Computed values

At the r²SCAN level, a single N atom inserted into amorphous W<sub>64</sub>B<sub>20</sub>N<sub>16</sub> (single cell, most stable site, neighbours W 2.07, 2.08, 2.13, 2.25, 2.32 Å, no ZPE) (remark: not checked against measurements; a cell of the glass isn't fully settled; a most stable site has a host atom moved to another place, and a lower one may have been missed; a learned potential made the glass) shows a lowest site solution energy per atom referenced to gaseous N<sub>2</sub> of -1.17 eV.